Computed values

r2SCAN0 gives Sr16CuZr7O32 (P2/m, #10) (remark: the magnetic order is undecided) a net magnetic moment μ of 0.02 Bohr magnetons per atom.
r²SCAN predicts that K2TaNbO6 (Amm2) has a net magnetic moment μ of 0.00 Bohr magnetons per atom.
r2SCAN+rVV10 gives Rb4Y2CdHfO8 (Cmce, #64) a net magnetic moment μ of 0.00 Bohr magnetons per atom.
r²SCAN predicts that W3Pt2C2 (P6_3/mmc, #194) has a net magnetic moment μ of 0.00 Bohr magnetons per atom.